First-principles data

[r2SCAN with spin–orbit coupling] C16 Zr₂Rh, cell and coordinates from the r²SCAN meta-GGA (remark: the lattice has imaginary phonons at 295 K in one or more functionals): G/A (ballistic) across (001) = 0.604 ×10¹⁵ S/m², G/A (ballistic) across (100) = 0.680 ×10¹⁵ S/m², G/A (ballistic) across (110) = 0.674 ×10¹⁵ S/m², G/A (ballistic) across (101) = 0.660 ×10¹⁵ S/m², G/A (ballistic) across (111) = 0.677 ×10¹⁵ S/m²
[RPBE] titanium boride (Ti₃B₄) in Immm, #71 (remark: not checked against measurements): G/A (ballistic) across (111) = 0.606 ×10¹⁵ S/m², ⟨G/A⟩ in the ballistic limit, averaged over all plane normals = 0.532 ×10¹⁵ S/m²
[LAK] Li2RhIn in F-43m, r2SCAN structure: G/A (ballistic) across (001) = 0.737 ×10¹⁵ S/m², G/A (ballistic) across (110) = 0.694 ×10¹⁵ S/m², G/A (ballistic) across (111) = 0.698 ×10¹⁵ S/m²
[PBEsol] calcium gold nitride (Ca₃AuN) in Pm3̄m, #221, cell and coordinates from the r²SCAN meta-GGA: G/A (ballistic) across (001) = 0.295 ×10¹⁵ S/m², G/A (ballistic) across (110) = 0.348 ×10¹⁵ S/m², G/A (ballistic) across (111) = 0.371 ×10¹⁵ S/m²
[r2SCAN] B2 YAu, cell and coordinates from the r²SCAN meta-GGA: G/A (ballistic) across (001) = 0.564 ×10¹⁵ S/m², G/A (ballistic) across (110) = 0.619 ×10¹⁵ S/m², G/A (ballistic) across (111) = 0.632 ×10¹⁵ S/m²
[LAK] Li2PdSb in F-43m, r2SCAN structure: G/A (ballistic) across (001) = 0.622 ×10¹⁵ S/m², G/A (ballistic) across (110) = 0.631 ×10¹⁵ S/m², G/A (ballistic) across (111) = 0.660 ×10¹⁵ S/m²
[r2SCAN with spin–orbit coupling] koutekite (Cu₅As₂), r²SCAN meta-GGA geometry, axes labelled b, a, c from longest to shortest: G/A (ballistic) across (001) = 0.524 ×10¹⁵ S/m², G/A (ballistic) across (100) = 0.552 ×10¹⁵ S/m², G/A (ballistic) across (010) = 0.539 ×10¹⁵ S/m², G/A (ballistic) across (110) = 0.550 ×10¹⁵ S/m², G/A (ballistic) across (101) = 0.543 ×10¹⁵ S/m², G/A (ballistic) across (011) = 0.519 ×10¹⁵ S/m²
[r2SCAN with spin–orbit coupling] MoPt2 in Immm, r2SCAN structure, axes a < b < c (remark: the lattice has imaginary phonons at 295 K in one or more functionals): G/A (ballistic) across (001) = 0.537 ×10¹⁵ S/m², G/A (ballistic) across (100) = 1.18 ×10¹⁵ S/m², G/A (ballistic) across (010) = 0.715 ×10¹⁵ S/m², G/A (ballistic) across (110) = 1.04 ×10¹⁵ S/m², G/A (ballistic) across (101) = 1.14 ×10¹⁵ S/m², G/A (ballistic) across (011) = 0.683 ×10¹⁵ S/m²
[r2SCAN with spin–orbit coupling] strontium copper arsenide (SrCu₂As₂) in I4/mmm, #139, cell and coordinates from the r²SCAN meta-GGA: G/A (ballistic) across (001) = 0.337 ×10¹⁵ S/m², G/A (ballistic) across (100) = 0.412 ×10¹⁵ S/m², G/A (ballistic) across (110) = 0.409 ×10¹⁵ S/m², G/A (ballistic) across (101) = 0.399 ×10¹⁵ S/m², G/A (ballistic) across (111) = 0.407 ×10¹⁵ S/m²
[HSE06] C36 NbZn2 in P63/mmc, r2SCAN structure: G/A (ballistic) across (0001) = 0.270 ×10¹⁵ S/m², G/A (ballistic) across (101̄0) = 0.252 ×10¹⁵ S/m², G/A (ballistic) across (112̄0) = 0.257 ×10¹⁵ S/m², G/A (ballistic) across (101̄1) = 0.253 ×10¹⁵ S/m²
[LAK] Lu3Ni6Si2 in Im-3m, r2SCAN structure: G/A (ballistic) across (001) = 0.126 ×10¹⁵ S/m², G/A (ballistic) across (110) = 0.126 ×10¹⁵ S/m², G/A (ballistic) across (111) = 0.128 ×10¹⁵ S/m²
[r2SCAN] B19 MoIr in Pmma, r2SCAN structure, axes b < a < c: G/A (ballistic) across (111) = 1.14 ×10¹⁵ S/m²
[LAK] Zr-Ir compound Zr₂Ir in I4/mcm, #140, cell and coordinates from the r²SCAN meta-GGA (remark: the lattice has imaginary phonons at 295 K in one or more functionals): G/A (ballistic) across (001) = 0.500 ×10¹⁵ S/m², G/A (ballistic) across (100) = 0.516 ×10¹⁵ S/m², G/A (ballistic) across (110) = 0.515 ×10¹⁵ S/m², G/A (ballistic) across (101) = 0.531 ×10¹⁵ S/m², G/A (ballistic) across (111) = 0.531 ×10¹⁵ S/m²
[r2SCAN] Sr-Sn compound SrSn₃ in R3̄m, #166, cell and coordinates from the r²SCAN meta-GGA: G/A (ballistic) across (0001) = 0.280 ×10¹⁵ S/m², G/A (ballistic) across (101̄0) = 0.258 ×10¹⁵ S/m², G/A (ballistic) across (112̄0) = 0.263 ×10¹⁵ S/m², G/A (ballistic) across (101̄1) = 0.259 ×10¹⁵ S/m²
[PBEsol] Hf-Rh-Sn compound HfRhSn in P6̄2m, #189, cell and coordinates from the r²SCAN meta-GGA: G/A (ballistic) across (0001) = 0.488 ×10¹⁵ S/m², G/A (ballistic) across (101̄0) = 0.0762 ×10¹⁵ S/m², G/A (ballistic) across (112̄0) = 0.0749 ×10¹⁵ S/m², G/A (ballistic) across (101̄1) = 0.426 ×10¹⁵ S/m²
[r2SCAN] Mg-Pd compound MgPd₂ in Pnma, #62, crystal structure from r2SCAN, cell edges b, a, c in order of increasing length: G/A (ballistic) across (001) = 0.433 ×10¹⁵ S/m², G/A (ballistic) across (100) = 0.461 ×10¹⁵ S/m², G/A (ballistic) across (010) = 0.287 ×10¹⁵ S/m², G/A (ballistic) across (110) = 0.373 ×10¹⁵ S/m², G/A (ballistic) across (101) = 0.464 ×10¹⁵ S/m², G/A (ballistic) across (011) = 0.328 ×10¹⁵ S/m²